First-principles data

Compound	Symmetry	System	Functional	Remark	Result
gaseous Ni(CO)(N2)	-	name: carbonyl(dinitrogen)nickel	G0W0@ωB97X-D3(BJ)//ωB97X-D3(BJ)	not checked against measurements	binding energy of the occupied level numbered 7 from the HOMO, degenerate sets counted once 17.1 eV; binding energy of the occupied level numbered 8 from the HOMO, degenerate sets counted once 18.9 eV; binding energy of the occupied level numbered 9 from the HOMO, degenerate sets counted once 20.4 eV; binding energy of the occupied level numbered 10 from the HOMO, degenerate sets counted once 34.7 eV; binding energy of the occupied level numbered 11 from the HOMO, degenerate sets counted once 35.3 eV
amorphous In-Ga oxide (In:Ga = 3:1)	-	O atom (bonded to 4 In; 2.74 Å from the defect) at interstitial H (charge -1; as H on metal; nearest metals In at 1.8 Å, In at 2.1 Å, In at 2.8 Å, In at 2.9 Å and In at 3.5 Å)	LAK on r2SCAN geometries	such values missed their lab check; a learned potential made the glass; usually not the lowest form at this charge	C_Q (e²qQ/h) of ¹⁷O 2.99 MHz
(11-20) facet of α-AlF3	-	ligand transfer F* + SiCl2(CH3)2 → Cl* + SiFCl(CH3)2, which hands Cl to a top Al atom (originally bonded to 5 F), 1.39 nm² supercell	r2SCAN+rVV10	this method missed its lab check on barriers; a more strongly bound state lies off this path	maximum energy climb along the path through desorption, from any state to a later one 0.98 eV
O adatom on Rh(111)	-	-	PBEsol	the same calculation in r2SCAN+rVV10 missed its lab check on barriers	E_a for hopping along the fast-diffusion direction 0.524 eV
interstitial hydrogen close to the interface between pseudomorphic In0.5Ga0.5As and InP(001)	-	7.0 Å deep on the InP side of interface 1, q = +1 bonds to 1 P, q = -1 bonds to 1 In	HSE06	one site in one model; shallow levels aren't counted; its depth differs with its charge	charge state stable throughout the band gap of In0.5Ga0.5As 1 e
monoclinic hafnium oxide	-	complex of Hf-site Sc and Hf-site Sn, charge 0, spin 1/2, about C1 symmetry, nucleus: Hf with 7 O at 2.04 to 2.23 Å, 2.23 Å from the atom with the most spin	r2SCAN on HSE06 geometries	-	atomic spin population (Voronoi partitioning) -0.012 electrons
wurtzite BeO	P63mc	interstitial Ar, with the pure elements as reservoirs	r2SCAN with HSE06 band edges	a lower state may be missing; not checked against measurements	formation energy (E_F = E_g/2) 12.84 eV; defect charge state q (E_F at midgap) 0.00 e
InAl7N8	Cm	Sc on In's site, an ordered alloy	r2SCAN	-	number of unpaired spins in charge state +1 1; number of unpaired spins in charge state 0 0.0
near-interfacial V_O in an amorphous Al2O3/SiO2 bilayer, both layers amorphous	-	2.6 Å deep in a-Al2O3, measured from interface 1	HSE06	one site in one model; one charge is only metastable; the glass itself may hold the carrier; this method missed its lab check	0/-1 CTL referenced to the VBM of amorphous Al2O3 5.98 eV; 0/-2 CTL referenced to the VBM of amorphous Al2O3 5.45 eV
TiN/o-HfO2/TiN stack in short circuit ((001)-oriented Pca2_1 film, Ti-terminated (111) electrodes)	-	8 cation planes thick, rock-salt TiN strained to fit the film, abrupt single-domain model, polarization counted from cubic fluorite, with 1 O removed for each outermost cation at its top interface, polarized away from the top interface	r2SCAN+rVV10	not checked against measurements; an energy is sensitive to spin; includes any change in the interface's reconstruction	relative formation energy ΔE_f (stoichiometric interface as zero, O2 reservoir at 0 K, uncorrected) 5.77 eV per O removed
amorphous Ga-Zn oxide (Ga:Zn = 2:1)	-	O atom (bonded to 2 Ga and 1 Zn; 2.80 Å from the defect) at an O vacancy (charge +2; the missing O was bonded to 3 Ga and 1 Zn; nearest metals Ga at 2.4 Å, Ga at 2.4 Å, Ga at 2.5 Å, Zn at 2.7 Å and Zn at 3.0 Å)	LAK on r2SCAN geometries	such values missed their lab check; a learned potential made the glass; includes a lasting rearrangement of the glass	C_Q (e²qQ/h) of ¹⁷O 6.61 MHz
gaseous VCp	-	name: (cyclopentadienyl)vanadium	binary-encounter-Bethe (BEB) theory on G0W0 levels//ωB97X-D3(BJ)	not checked against measurements	total electron-impact ionization cross section at 8 eV 0.876 Å²; total electron-impact ionization cross section at 10 eV 1.90 Å²; total electron-impact ionization cross section at 12 eV 3.20 Å²; total electron-impact ionization cross section at 15 eV 5.09 Å²; total electron-impact ionization cross section at 20 eV 8.36 Å²; total electron-impact ionization cross section at 30 eV 12.8 Å²
Mo segregated at the fcc Cu Σ5 (210)[001] symmetric tilt GB	-	substitutional at Cu site, 7.0 solute atoms/nm²	LAK + Landauer transport	the same calculation in r2SCAN missed its lab check on pure metals' clean boundaries; may not be converged	change in specific resistance relative to the clean grain boundary 0.916 fΩ m²; resistance–area product (RA) 1.06 fΩ m²; mean electron reflectivity 55.1 %; conductance per area from the Landauer formula 0.5188 ×10¹⁵ S/m²
In diffusion along the coincidence interface of Ir(111) with O-terminated α-quartz SiO2(0001)	-	matched at 13:4 surface cells, rotated by 13.9°, SiO2 strained by -0.4% and -0.4%	PBEsol	the same calculation in r2SCAN missed its lab check; an idealized interface; metastable, as the host can rebuild around the defect; may depend on the cell's width	E_m of the In interstitial/interstitialcy along [-101] 1.55 eV; E_m of the In interstitial/interstitialcy along [1-21] 1.55 eV
amorphous In-Ga-Zn oxide (In:Ga:Zn = 3:1:1)	-	In atom (bonded to 6 O at 2.10 to 2.31 Å), defect-free, quenched sample 8	HSE06 on r2SCAN geometries	such values missed their lab check, which had only other elements; a learned potential made the glass	¹¹⁵In nuclear quadrupole coupling constant (C_Q) -256 MHz
clean Ir(111)	-	band of the C-H stretch of CH2 bonded to C and Ir (the lower in wavenumber of 2 such; one mode per cell) at the reacting site after the step ZnEt* → Zn* + Et* (earlier: ZnEt2 dissociates at its bond to Et), 1.0 nm² surface cell	rev-vdW-DF2	not checked against measurements; the product may have lower forms	infrared intensity per cell for polarization perpendicular to the surface 0.0 km/mol